AgAuTe₂ (space group Immm, orthorhombic) by r²SCAN+rVV10 -> N(E_F) 0.28 per eV per atom
La4Pd5Au2 (space group P2/m) by r²SCAN -> average QTAIM atomic volume of La 21.6 Å3, average QTAIM atomic volume of Pd 23.5 Å3, average QTAIM atomic volume of Au 26.1 Å3
TlMn₂S₄ (space group P2/m, monoclinic) by r²SCAN -> atomic volume 23 Å³/atom
Fe₃Ir₅ (space group Cmmm, orthorhombic) by r²SCAN -> net magnetization 0.0 μB per atom
Y2Pt3AlSi4 (space group P-4m2) by r²SCAN -> average interband dielectric loss factor ε″ over the 800–2500 nm band 25
YTa(PO₄)₂(SO₄) (space group Cc, monoclinic) by r²SCAN -> n-type DOS effective mass 6.0 m₀, effective conduction band density of states (300 K) 3.7e+20 cm^-3, ΔE to next CB 0.12 eV, hole eff. mass 5.0 m₀, density of states effective mass of holes 5.8 m₀, valence-band effective DOS at 300 K 3.5e+20 cm^-3
Zr2AgAl3 (space group R-3m) by r²SCAN -> ΔE_f -0.5 eV per atom
FeP₂O₇ (space group P-1, triclinic) by r²SCAN+U (remark: Some of its fitted couplings may be false, so none of these values can be relied on) -> T_CW -60 K